{"compound": "bare (110)-oriented molybdenum surface", "system": "C atom (in C4H10Al; bonded to 2 H, C and Al, and to Mo of the surface) of reacted AlEt3 (split into C4H10Al (on Mo) and C2H5 (on Mo)), 0.89 nm⁻² coverage", "method": "r2SCAN on r2SCAN+rVV10 geometries", "remark": "other products may be lower", "net Bader charge of the carbon atom in the ground state [e]": -0.69, "Bader charge of C with the core hole (hole charge included) [e]": -1.35, "core-hole-induced increase in the adsorbate's Bader electron count (overestimates CT)": 0.70}
{"compound": "α-cristobalite SiO2(101) with 4.9 single silanols per nm²", "system": "C atom (in a molecule with no bond to the surface; bonded to H, 2 C and Ru; one of 10 alike) of intact adsorbed RuCp2, coverage 0.61 per nm²", "method": "r2SCAN on r2SCAN+rVV10 geometries", "net Bader charge of the carbon atom in the ground state [e]": -0.14, "Bader charge of C with the core hole (hole charge included) [e]": -1.21, "core-hole-induced increase in the adsorbate's Bader electron count (overestimates CT)": 0.05, "difference between the highest and lowest initial-state C 1s shifts of like atoms [eV]": 0.17}
{"compound": "Ru(0001) surface with a monolayer of hydrogen adsorbed at fcc hollow sites", "system": "C atom (in CHF2; bonded to H and 2 F, and to Ru of the surface) of reacted CF2 (turned into CHF2 (with H from the slab, on Ru)), 0.99 nm⁻² coverage", "method": "r2SCAN on r2SCAN+rVV10 geometries", "remark": "other products may be lower", "net Bader charge of the carbon atom in the ground state [e]": 0.93, "Bader charge of C with the core hole (hole charge included) [e]": 0.22, "core-hole-induced increase in the adsorbate's Bader electron count (overestimates CT)": 0.70}
{"compound": "hydroxylated (-111) face of monoclinic-phase HfO2 bearing 2.3 terminal and 2.3 bridging OH groups per square nanometer", "system": "C atom (bonded to 3 H and C) of intact adsorbed HexSH, 0.76 nm⁻² coverage", "method": "r2SCAN on r2SCAN+rVV10 geometries", "net Bader charge of the carbon atom in the ground state [e]": 0.05, "Bader charge of C with the core hole (hole charge included) [e]": -1.12, "core-hole-induced increase in the adsorbate's Bader electron count (overestimates CT)": 0.08}
{"compound": "gaseous ethylbenzene (PhEt)", "system": "C atom (bonded to H and 2 C; the highest in binding energy of 3 such; one of 2 alike), isolated-molecule calculation", "method": "r2SCAN on r2SCAN+rVV10 geometries", "net Bader charge of the carbon atom in the ground state [e]": -0.04, "Bader charge of C with the core hole (hole charge included) [e]": -1.22}
{"compound": "amorphous Al2O3 surface with OH at an areal density of 7.2 nm⁻²", "system": "C atom (bonded to H, 2 C and Hf; one of 10 alike) of intact adsorbed HfCp2Cl2, 0.90 nm⁻² coverage", "method": "r2SCAN on r2SCAN+rVV10 geometries", "remark": "one small patch, and a learned potential made the glass; the surface is metastable, as it has a lower form", "net Bader charge of the carbon atom in the ground state [e]": -0.20, "Bader charge of C with the core hole (hole charge included) [e]": -1.27, "core-hole-induced increase in the adsorbate's Bader electron count (overestimates CT)": 0.09, "difference between the highest and lowest initial-state C 1s shifts of like atoms [eV]": 0.19}
{"compound": "silicon (100) surface (2×1) whose dimers each carry one hydrogen atom and one OH group, with all the groups on the same side of the row", "system": "C atom (in C6H19N3Sn; bonded to 3 H and N; one of 6 alike) of reacted Sn(NMe2)4 (split into C6H19N3Sn (with H from the slab, on Si) and C2H6N (on Si)), 0.85 nm⁻² coverage", "method": "r2SCAN on r2SCAN+rVV10 geometries", "remark": "other products may be lower", "net Bader charge of the carbon atom in the ground state [e]": 0.39, "Bader charge of C with the core hole (hole charge included) [e]": -0.76, "core-hole-induced increase in the adsorbate's Bader electron count (overestimates CT)": 0.22, "difference between the highest and lowest initial-state C 1s shifts of like atoms [eV]": 0.53}
{"compound": "bare (110)-oriented tungsten surface", "system": "C atom (in C2H5Al; bonded to 3 H and C) of reacted AlEt3 (split into C2H5Al (on W) and 2 × C2H5 (on W)), 0.88 nm⁻² coverage", "method": "r2SCAN on r2SCAN+rVV10 geometries", "remark": "other products may be lower; the hole is probably overscreened in this small cell; a charge-transfer final state, so the main line may lie higher", "Bader charge of C with the core hole (hole charge included) [e]": -1.12, "core-hole-induced increase in the adsorbate's Bader electron count (overestimates CT)": 0.80}
{"compound": "pristine RuAl(110)", "system": "C atom (bonded to 3 H and C; one of 2 alike) of intact adsorbed acetone, 1.00 nm⁻² coverage", "method": "r2SCAN on r2SCAN+rVV10 geometries", "net Bader charge of the carbon atom in the ground state [e]": 0.00, "Bader charge of C with the core hole (hole charge included) [e]": -1.09, "core-hole-induced increase in the adsorbate's Bader electron count (overestimates CT)": 0.52}
{"compound": "hydroxylated (-111) face of monoclinic-phase ZrO2 bearing 4.5 bridging OH groups per square nanometer", "system": "C atom (in C4H12NSi; bonded to 3 H and C; one of 2 alike) of the adsorbed product of the step O-H* + SiH2(NEt2)2 → O-SiH2(NEt2)* + HNEt2, 0.75 nm⁻² coverage", "method": "r2SCAN on r2SCAN+rVV10 geometries", "remark": "the product may have lower forms", "net Bader charge of the carbon atom in the ground state [e]": 0.02, "Bader charge of C with the core hole (hole charge included) [e]": -1.11, "core-hole-induced increase in the adsorbate's Bader electron count (overestimates CT)": 0.10, "difference between the highest and lowest initial-state C 1s shifts of like atoms [eV]": 0.25}
{"compound": "Ir(111)-(2×2) with 0.25 ML of O in fcc sites", "system": "C atom (in C4H10Al; bonded to 3 H and C; one of 2 alike) of reacted AlEt3 (split into C4H10Al (on Ir and O) and C2H5 (on O)), 0.98 nm⁻² coverage", "method": "r2SCAN on r2SCAN+rVV10 geometries", "remark": "other products may be lower", "net Bader charge of the carbon atom in the ground state [e]": 0.02, "Bader charge of C with the core hole (hole charge included) [e]": -1.08, "core-hole-induced increase in the adsorbate's Bader electron count (overestimates CT)": 0.36, "difference between the highest and lowest initial-state C 1s shifts of like atoms [eV]": 0.29}
{"compound": "Ge(100)-(2×1), with one OH and one H on each dimer, and every OH on the same side of the row", "system": "C atom (in C9H24HfN3; bonded to 3 H and C; one of 3 alike) of the adsorbed product of the step O-H* + Hf(NEtMe)4 → O-Hf(NEtMe)3* + HNEtMe, coverage 0.78 per nm²", "method": "r2SCAN on r2SCAN+rVV10 geometries", "remark": "the product may have lower forms", "net Bader charge of the carbon atom in the ground state [e]": -0.06, "Bader charge of C with the core hole (hole charge included) [e]": -1.08, "core-hole-induced increase in the adsorbate's Bader electron count (overestimates CT)": 0.11, "difference between the highest and lowest initial-state C 1s shifts of like atoms [eV]": 0.47}